Calculated properties

- Fe2La2RaO7 in I4/mmm: r2SCAN+U electron effective mass 22.00 m₀
- Al3PdZr3Si2 in P-62m: r²SCAN (remark: metallic, and in good metals electrons carry most of the heat) electronic thermal conductivity κ_e at 300 K estimated using the Wiedemann-Franz law 5.8 W/(m·K), K/G 2.21, speed of longitudinal sound waves 6.33 km/s, sound velocity v_T (shear mode) 3.37 km/s, mean sound velocity v_m 3.76 km/s, Debye temp. 436 K, minimum phonon thermal conductivity 1.1 W/(m·K)